## cubic Ir in #225, adsorbed H* on the (111) facet, fcc-site H* at the step with 2 Ir(terrace) and 1 Ir(step foot) as bonded neighbors, 1 H* per 8.1 Å of close-packed B step (triangular microfacet), unreconstructed vicinal (332), 12.5 Å terraces
PBEsol results
height relative to the unrelaxed step edge: -1.19 Å
in-plane offset Δx from the unrelaxed step edge in the step-down direction: 2.47 Å
minimum H-Ir distance: 1.88 Å

## cubic Rh in #225, adsorbed C* on the (111) facet, unreconstructed vicinal (332) surface, B step (close-packed, triangular microfacet), 12.3 Å terraces, C at the step in an fcc hollow, one per 8.0 Å of step, bonded to 1 Rh at the step foot and 2 Rh of the terrace
PBEsol results
height relative to the unrelaxed step edge: -0.96 Å
in-plane offset Δx from the unrelaxed step edge in the step-down direction: 2.23 Å
minimum C-Rh distance: 1.93 Å

## cubic W in #229, tin as a solute on the (110) face, stepped (5 4 -1) surface without reconstruction, 11.6 Å terraces, steps parallel to [1-11], one step-edge W replaced by Sn every 8.2 Å along the step
PBEsol results
height relative to the unrelaxed step edge: 0.27 Å
in-plane offset Δx from the unrelaxed step edge in the step-down direction: 0.12 Å
minimum Sn-W distance: 2.78 Å

## cubic TiN in #225, adsorbed O* on the (100) facet, unreconstructed, with the step along [010], on the vicinal (501) surface with terraces 10.5 Å wide, one O per 8.4 Å of step, with O at the step, bonded to 1 N of the step's foot, 1 Ti of the terrace and 1 Ti of the step's foot
PBEsol results
height relative to the unrelaxed step edge: -0.87 Å
in-plane offset Δx from the unrelaxed step edge in the step-down direction: 2.73 Å
minimum O-N distance: 1.46 Å

## cubic Cu in #225, zinc as a solute on the (111) face, unreconstructed stepped (332) surface, 11.7 Å wide terraces, close-packed B steps with triangular microfacets, decorated with one Zn adatom every 7.6 Å along the edge
PBEsol results
height relative to the unrelaxed step edge: -0.12 Å
in-plane offset Δx from the unrelaxed step edge in the step-down direction: 2.10 Å
minimum Zn-Cu distance: 2.43 Å

## hexagonal Ru in #194, manganese as a solute on the (0001) face, one Mn adatom attached every 8.1 Å along the close-packed, square-faceted A step, on unreconstructed vicinal (01-19) with alternating A and B steps an average of 10.5 Å apart
PBEsol results
height relative to the unrelaxed step edge: -0.17 Å
in-plane offset Δx from the unrelaxed step edge in the step-down direction: 2.19 Å
minimum Mn-Ru distance: 2.46 Å